First-principles data

Task: estimate the r2SCAN+rVV10 result for RbScCl$_3$ (space group Imma).
Answer: net magnetic moment 0.20 μB/atom

Q: What does r2SCAN meta-GGA give for WMoTe$_4$ (space group Pmn2$_1$)?
A: The net magnetic moment is 0.00 μB/atom.